DFT results

compound & symmetry & system & functional & remark & result \\
\hline
clean (110)-oriented GaAs surface & - & B atom (bonded to 3 F, and to As of the surface) of intact adsorbed BF3, coverage 0.74 × 10¹⁴ cm⁻² & r2SCAN on r2SCAN+rVV10 geometries & - & Q$_{Bader}$ of B (ground state) 2.25 e; Bader charge of B with the core hole (hole charge included) 1.82 e; Bader electron gain ΔN of the adsorbate in response to core ionization (overestimates the transferred charge) 0.79 \\
F- and NH-terminated amorphous Si$_3$N$_4$ (4.3 and 4.3 per nm², respectively) & - & B atom (bonded to 3 Cl, and to N of the surface) of intact adsorbed BCl3, coverage 0.86 × 10¹⁴ cm⁻² & r2SCAN on r2SCAN+rVV10 geometries & one small patch, and a learned potential made the glass; the surface is metastable, as it has a lower form & Q$_{Bader}$ of B (ground state) 2.09 e; Bader charge of B with the core hole (hole charge included) 0.75 e; Bader electron gain ΔN of the adsorbate in response to core ionization (overestimates the transferred charge) 0.54 \\
B_W substitutional defect in amorphous W$_{64}$B$_{20}$N$_{16}$ & - & average over sites & DFT (r2SCAN) & a learned potential made the glass & net Bader charge of B -0.33 e; Bader volume of B 8.9 Å³; local magnetic moment of B 0 Bohr magnetons; shortest B–X distance (X = any atom) 1.84 Å \\
TaN (tantalum nitride) & P$\bar{6}$m2 & brittle cleavage on a (10$\bar{1}$0) plane containing an interstitial boron layer, WC type, 2.95 B nm⁻² or 1 per 4 2D primitive cells, neutral, cut at 1.70 Å plane spacing, N/Ta terminations, B on the relaxed Ta-terminated side & DFT (r2SCAN) & r2SCAN probably overstates the clean faces' magnetism & B Bader charge -0.59 e; minimum B-N distance 1.561 Å; height h_B above the highest host surface atom -1.54 Å \\
interstitial B in amorphous Cu$_{50}$Zr$_{50}$ & - & optimized from starting points in the largest free-volume pockets, avg. over sites & DFT (r2SCAN) & a learned potential made the glass & Bader charge of B at its equilibrium site -1.44 e; volume enclosed by the zero-flux surfaces around B at its equilibrium site 12.9 Å³; local magnetic moment of B in the relaxed position 0 Bohr magnetons; equilibrium distance between B and the closest atom 2.19 Å \\
h-boron nitride & P6$_3$/mmc & pair made of a B antisite on the N site and a N vacancy (B$_{N}$–V$_{N}$), at the measured lattice, charge +1, atom: B with 3 B at 1.60 to 1.67 Å, part of the defect & DFT (r2SCAN) & leaves out electrons in basins with no nucleus & QTAIM atomic charge of B in the ground state 0.49 e \\
aminated monoclinic HfO$_2$(001) with 3.8 × 10¹⁴ cm⁻² bridging NH$_2$ and 3.8 × 10¹⁴ cm⁻² bridging OH & - & B atom (bonded to 3 Cl, and to O of the surface) of intact adsorbed BCl3, coverage 0.95 × 10¹⁴ cm⁻² & r2SCAN on r2SCAN+rVV10 geometries & the surface is metastable, as it has a lower form & Q$_{Bader}$ of B (ground state) 2.12 e; Bader charge of B with the core hole (hole charge included) 1.02 e; Bader electron gain ΔN of the adsorbate in response to core ionization (overestimates the transferred charge) 0.47 \\
Ge (germanium) & - & pair made of a substitutional B atom and a substitutional S atom (B$_{Ge}$–S$_{Ge}$), at the measured lattice, charge +1, atom: B with 3 Ge at 2.09 Å, part of the defect & DFT (r2SCAN) & - & QTAIM atomic charge of B in the ground state -0.23 e \\
Ti2AlN & P63/mmc & B trapped at a vacancy of N, B next to 6 Ti & DFT (r2SCAN) & - & B Bader charge -1.86 e; B Bader volume 13.3 Å³ \\
α-cristobalite SiO2(101) with 4.9 single silanols per nm² & - & B atom (in BBr2; bonded to 2 Br, and to O of the surface) of the adsorbed product of the step O-H* + BBr3 → O-BBr2* + HBr, coverage 0.61 per nm² & r2SCAN on r2SCAN+rVV10 geometries & the product may have lower forms & Q$_{Bader}$ of B (ground state) 1.98 e; Bader charge of B with the core hole (hole charge included) 0.86 e; Bader electron gain ΔN of the adsorbate in response to core ionization (overestimates the transferred charge) 0.45 \\
RuO$_2$ (ruthenium(IV) oxide) & P4$_2$/mnm & B interstitial defect (B$_{i}$), lowest-energy site, B coordinated by 4 O & DFT (r2SCAN) & run without spin, though r2SCAN would give the crystal moments & B Bader charge 2.40 e; B Bader volume 1.2 Å³ \\
interstitial B in amorphous Ti$_{47}$N$_{33}$O$_{20}$ & - & optimized from starting points in the largest free-volume pockets, avg. over sites & DFT (r2SCAN) & a learned potential made the glass & Bader charge of B at its equilibrium site 0.55 e; volume enclosed by the zero-flux surfaces around B at its equilibrium site 8.7 Å³; local magnetic moment of B in the relaxed position 0 Bohr magnetons; equilibrium distance between B and the closest atom 1.42 Å \\